Calculations on Ag2 Mg1 S4 Sn1 (I-42m) with HSE06 yield an atomic volume of 24.1 A^3/atom.
With r2SCAN, we obtain for Cd1 K1 Na1 O7 P2 (P21/c) an atomic volume of 14.8 A^3/atom.